DFT results

With a collision-limit estimate on ωB97M-V//PBE0-D3(BJ), we obtain for the gas-phase reaction Ru(CO)4(PMe3) → Ru(CO)4 + PMe3 (remark: not checked against measurements) an upper limit of log10 k∞ (k∞ in s⁻¹) at 200 °C of -0.7.

Calculations on the gas-phase reaction [ZnMe(SH)]2 → 2 ZnMe(SH) with a collision-limit estimate on r²SCAN-D4//PBE0-D3(BJ) (remark: not checked against measurements) yield an upper limit of log10 k∞ (k∞ in s⁻¹) at 200 °C of 10.2, an upper limit of log10 k∞ (k∞ in s⁻¹) at 300 °C of 11.7 and an upper limit of log10 k∞ (k∞ in s⁻¹) at 400 °C of 12.8.

Calculations on the gas-phase reaction Fe(CO)4(thf) → Fe(CO)3(thf) + CO (thf: tetrahydrofuran) with a collision-limit estimate on ωB97M(2)//PBE0-D3(BJ) (remark: not checked against measurements; far from the other functionals; a ground state's spin is unsure) yield an upper limit of log10 k∞ (k∞ in s⁻¹) at 200 °C of -1.8, an upper limit of log10 k∞ (k∞ in s⁻¹) at 300 °C of 1.9 and an upper limit of log10 k∞ (k∞ in s⁻¹) at 400 °C of 4.6.

Calculations on the gas-phase reaction WOCl4(NCMe) → WOCl4 + MeCN (NCMe: acetonitrile) with a collision-limit estimate on r²SCAN-D4//PBE0-D3(BJ) (remark: not checked against measurements) yield an upper limit of log10 k∞ (k∞ in s⁻¹) at 200 °C of 10.7, an upper limit of log10 k∞ (k∞ in s⁻¹) at 300 °C of 11.8 and an upper limit of log10 k∞ (k∞ in s⁻¹) at 400 °C of 12.7.

With a collision-limit estimate on r²SCAN-D4//PBE0-D3(BJ), we obtain for the gas-phase reaction [ZnCl(OMe)]2 → 2 ZnCl(OMe) (remark: not checked against measurements) an upper limit of log10 k∞ (k∞ in s⁻¹) at 200 °C of -1.5 and an upper limit of log10 k∞ (k∞ in s⁻¹) at 300 °C of 2.1.

With a collision-limit estimate on r²SCAN-D4//PBE0-D3(BJ), we obtain for the gas-phase reaction LaCp2Ph → LaCp2 + Ph (remark: not checked against measurements) an upper limit of log10 k∞ (k∞ in s⁻¹) at 200 °C of -13.5, an upper limit of log10 k∞ (k∞ in s⁻¹) at 300 °C of -7.7 and an upper limit of log10 k∞ (k∞ in s⁻¹) at 400 °C of -3.6.

With a collision-limit estimate on PBE0-D3(BJ), we obtain for the gas-phase reaction WCl5(NCMe) → WCl5 + MeCN (NCMe: acetonitrile) (remark: not checked against measurements; spin-orbit coupling is treated only roughly) an upper limit of log10 k∞ (k∞ in s⁻¹) at 200 °C of 8.9, an upper limit of log10 k∞ (k∞ in s⁻¹) at 300 °C of 10.4 and an upper limit of log10 k∞ (k∞ in s⁻¹) at 400 °C of 11.4.